DFT results

Calculations on Ca$_2$Pt$_6$Si [#12] with DFT-HSE06 yield a density of electronic states g(E) within roughly 0.2 eV on either side of the Fermi level of 0.263 states/eV per atom. With DFT-r2SCAN, we obtain for HfZrAl [#194] a density of electronic states g(E) within roughly 0.2 eV on either side of the Fermi level of 0.869 states/eV per atom, a polycrystalline shear modulus in the Voigt-Reuss-Hill approximation of 62.98 GPa, an E$_{VRH}$ of 159.2 GPa, a C$_{11}$ of 199.7 GPa, a C$_{12}$ of 95.86 GPa and a C$_{13}$ of 55.69 GPa. With r2SCAN+D3(BJ), we obtain for GeSeTe [#71] (3 GPa) a density of electronic states g(E) within roughly 0.2 eV on either side of the Fermi level of 0.199 states/eV per atom. Calculations on Ti$_3$MoAl$_2$ [#123] (8 GPa) with DFT-PBEsol yield a density of electronic states g(E) within roughly 0.2 eV on either side of the Fermi level of 0.634 states/eV per atom. With MN15-L, we obtain for Fe5Co2Ni [F222] a density of electronic states g(E) within roughly 0.2 eV on either side of the Fermi level of 0.714 states/eV per atom, a spin polarisation near the Fermi level of -67.25 % and a largest local magnetic moment (spin contribution) of 2.941 μ_B. With DFT-HSE06, we obtain for Mo$_3$Cr$_2$ [#123] a density of electronic states g(E) within roughly 0.2 eV on either side of the Fermi level of 0.251 states/eV per atom. Calculations on Nb$_5$Te$_4$ [#87] (+2.25% shear, axes [001] and [100]) with DFT-PBEsol yield a density of electronic states g(E) within roughly 0.2 eV on either side of the Fermi level of 0.586 states/eV per atom, an energy difference ΔE with respect to the unstrained lattice of 2.296 meV/atom and a shear stress of 1.539 GPa. With DFT-PBEsol, we obtain for NbRuCoAl [#47] a density of electronic states g(E) within roughly 0.2 eV on either side of the Fermi level of 0.698 states/eV per atom, an average band velocity magnitude at E$_F$ of 3.105 10⁵ m/s, a spin polarisation near the Fermi level of 39.96 %, a polycrystalline shear modulus in the Voigt-Reuss-Hill approximation of 85.17 GPa, an E$_{VRH}$ of 226.1 GPa and a largest local magnetic moment (spin contribution) of 0.615 μ_B. Calculations on LuN$_2$ [#225] (with the lattice vectors of NpN$_2$) with DFT-PBEsol yield a density of electronic states g(E) within roughly 0.2 eV on either side of the Fermi level of 1.217 states/eV per atom, an average band velocity magnitude at E$_F$ of 3.655 10⁵ m/s, a C$_{12}$ of 307.1 GPa and a C$_{44}$ of 55.76 GPa. Calculations on NdPd2Sn2 [I4/mmm] (-3% uniaxial strain along [100]) with DFT-PBEsol (remark: doubtful) yield a density of electronic states g(E) within roughly 0.2 eV on either side of the Fermi level of 2.047 states/eV per atom and a spin polarisation near the Fermi level of 68.16 %. With OFR2, we obtain for NiPd2Co [I4/mmm] a density of electronic states g(E) within roughly 0.2 eV on either side of the Fermi level of 1.184 states/eV per atom, an average band velocity magnitude at E$_F$ of 2.880 10⁵ m/s, a spin polarisation near the Fermi level of -71.38 % and a largest local magnetic moment (spin contribution) of 1.965 μ_B. Calculations on HfTa$_2$SiC$_4$ [#160] with rVV10 (remark: doubtful: the average over energy may be far from the value at the Fermi level itself, and can even change the other way) yield a density of electronic states g(E) within roughly 0.2 eV on either side of the Fermi level of 0.182 states/eV per atom. Calculations on Sb$_3$Te$_4$ [#166] with mBEEF yield a density of electronic states g(E) within roughly 0.2 eV on either side of the Fermi level of 0.506 states/eV per atom. With HSE12s, we obtain for TaFeB [#63] (8 GPa) a density of electronic states g(E) within roughly 0.2 eV on either side of the Fermi level of 0.236 states/eV per atom, a spin polarisation near the Fermi level of 1.08 % and a largest local magnetic moment (spin contribution) of 3.171 μ_B. With MGGAC, we obtain for Co6N [P-31m] (spins alternating (0001) planes) a density of electronic states g(E) within roughly 0.2 eV on either side of the Fermi level of 0.753 states/eV per atom and a largest local magnetic moment (spin contribution) of 1.563 μ_B. With DFT-PBEsol, we obtain for Ta8Hg [I4/mmm] (+2.4% uniaxial strain along [110], other dimensions held) a density of electronic states g(E) within roughly 0.2 eV on either side of the Fermi level of 0.854 states/eV per atom, an energy difference ΔE with respect to the unstrained lattice of 9.220 meV/atom and a stress along the uniaxial loading direction (positive for tension) of 6.826 GPa. With DFT-PBEsol, we obtain for Co$_2$Si [#194] a density of electronic states g(E) within roughly 0.2 eV on either side of the Fermi level of 0.886 states/eV per atom. With HISS, we obtain for Ba2Ni2Sn [C2/c] a density of electronic states g(E) within roughly 0.2 eV on either side of the Fermi level of 0.559 states/eV per atom. Calculations on Cr3Si-type Nb$_3$Si ((001) in-plane biaxial strain of -2.25%) with DFT-r2SCAN yield a density of electronic states g(E) within roughly 0.2 eV on either side of the Fermi level of 1.004 states/eV per atom and a mean biaxial stress (tension positive) of -8.150 GPa. Calculations on ordered Zr$_{0.5}$Ti$_{0.5}$Si$_{0.5}$Ge$_{0.5}$ [#47] with rev-vdW-DF2 yield a density of electronic states g(E) within roughly 0.2 eV on either side of the Fermi level of 0.528 states/eV per atom and an average band velocity magnitude at E$_F$ of 3.653 10⁵ m/s. Calculations on Ni4Sn [R-3m] with DFT-PBEsol yield a density of electronic states g(E) within roughly 0.2 eV on either side of the Fermi level of 1.441 states/eV per atom, a spin polarisation near the Fermi level of -62.44 % and a largest local magnetic moment (spin contribution) of 0.646 μ_B. With r2SCAN-L, we obtain for LiYbSn [#187] a density of electronic states g(E) within roughly 0.2 eV on either side of the Fermi level of 0.411 states/eV per atom. Calculations on CsReCl$_6$ [#166] (3 GPa) with DFT-r2SCAN (remark: doubtful: the average over energy may be far from the value at the Fermi level itself, and can even change the other way) yield a density of electronic states g(E) within roughly 0.2 eV on either side of the Fermi level of 0.468 states/eV per atom. With DFT-r2SCAN, we obtain for Au4CuZnGa2 [P4/mmm] a density of electronic states g(E) within roughly 0.2 eV on either side of the Fermi level of 0.267 states/eV per atom.